With r2SCAN on HSE06 geometries, we obtain for a Sn atom occupying a Hf lattice site adjacent to a W atom occupying a Hf lattice site in monoclinic HfO2 (P21/c) (charge -2, spin 1, about C1 symmetry, nucleus: O with 3 Hf at 2.15 to 2.21 Å and 1 W at 2.16 Å, 2.16 Å from the atom with the most spin) a quadrupole coupling eQVzz/h of ¹⁷O of -1.50 MHz and a net spin on the atom (in its Voronoi cell) of 0.063 electrons.